Calculated properties

When BiSbSe₃ [R3m] is calculated with PET-OMat-S+D3(BJ) (machine-learned potential) (remark: without LO-TO splitting), the highest zone-center phonon frequency is 196 cm⁻¹.
When GaAlAsSb [R3m] is calculated with PBEsol (remark: without LO-TO splitting), the highest zone-center phonon frequency is 352 cm⁻¹.